{"compound": "Ba2CoRhO6", "space_group": "I4/mmm", "method": "DFT-HSE06", "calculated bandgap Eg for a single spin orientation [eV]": 2.89}
{"compound": "Cu3Zn(P2O7)2", "space_group": "P21/c", "method": "DFT-r2SCAN", "11 component of the elastic stiffness tensor in Voigt notation [GPa]": 161, "12 component of the elastic stiffness tensor in Voigt notation [GPa]": 22.8, "13 component of the elastic stiffness tensor in Voigt notation [GPa]": 52.6, "22 component of the elastic stiffness tensor in Voigt notation [GPa]": 59.2, "23 component of the elastic stiffness tensor in Voigt notation [GPa]": 37.1, "33 component of the elastic stiffness tensor in Voigt notation [GPa]": 171}